Calculated properties

Within GGA-PBEsol, CHf2N2Nb (space group I4mm) (on the lattice of Hf2ZrCN2) is found to have a mean nearest-neighbor separation of 2.243 Å and an average distance from the Nb site to its 6 nearest neighbors of 2.276 Å.